Computed values

At the r2SCAN level, Y2GaAs [Cmcm] shows a bulk modulus of 75 GPa.
According to r2SCAN, the monoclinic Ca5P8 (131) surface [C2/m] has a surface energy of 0.64 J/m².
At the r2SCAN level, the trigonal Ti6Ga2N (20-21) surface [P-3m1] shows a surface energy of 1.85 J/m².
According to r2SCAN+rVV10, triclinic Bi4O7 [P-1] has a net moment of 0.00 μB per atom.
At the UppASD on a fit to orders in HSE06 level, Bi2Fe2Al2O9 [Pbam] (couplings: orders-hse06, transition: Néel, kelvin: 300) shows a Néel temperature that the spin dynamics takes of 32 K.
At the r2SCAN level, the rhombohedral La2MgMnO6 (11-20) surface [R-3] shows a surface energy of 1.33 J/m².
At the HSE06 level, trigonal HgPtTeO6 [P-31c] shows a calculated least direct gap of 2.39 eV.
According to r2SCAN, tetragonal AlMo2O6 [P42/mnm] (no spin) has a volume of 10.2 Å³ per atom.
According to r2SCAN, orthorhombic TaRhGe [Pnma] has a bulk modulus of 236 GPa.
According to HSE06, orthorhombic Hf2MoO6 [Pbcn] has a calculated band gap of 1.72 eV.
According to r2SCAN+rVV10, triclinic MnC4N4H20Te2 [P-1] has a net moment of 0.00 μB per atom.
At the r2SCAN level, orthorhombic NbNi12Sb3 [Pmm2] shows an energy of formation of -0.12 eV per atom.
According to r2SCAN+rVV10, SrInBi2 [P4/mmm] has a density of 8.41 g/cm³, an energy above competing phases of 56 meV/atom, a cohesive energy of 2.94 eV/atom and a states at Fermi level of 0.37 per eV per atom.
According to r2SCAN, Na2IrO3 [C2/m] has a density of 7.06 g/cm³, an energy above competing phases of 8 meV/atom, a cohesive energy of 4.34 eV/atom and a states at Fermi level of 0.15 per eV per atom.
At the r2SCAN level, D022 tantalum trialuminide [I4/mmm] shows a shear modulus of 115 GPa and a Young's modulus of 272 GPa.
According to r2SCAN, the (20-21) surface of Ta2AuAl3 [P63/mmc] has a surface energy of 2.02 J/m².
At the r2SCAN level, the (100) surface of γ-P3N5 [Imm2] shows a surface energy of 1.23 J/m².
According to r2SCAN, cubic MgPt [P213] has a net moment of 0.00 μB per atom.
At the r2SCAN level, the tetragonal ZrTi2Al5 (101) surface [I4/mmm] shows a surface energy of 1.89 J/m².
At the r2SCAN level, SrGa2Se4 [Cccm] shows a mass that the first step gives off as Se of 14.5 %.
According to r2SCAN, cubic BaInO3 [Pm-3m] has a shear modulus of 46 GPa and a Young's modulus of 122 GPa.
At the r2SCAN level, hexagonal TiVGaC [P63mc] shows a bulk modulus of 172 GPa.
At the r2SCAN+rVV10 level, hexagonal potassium arsenide (K3As) [P63/mmc] shows a calculated band gap of 0.50 eV.
According to r2SCAN, cubic Hf3ZnO [Pm-3m] has an energy of formation of -0.99 eV per atom.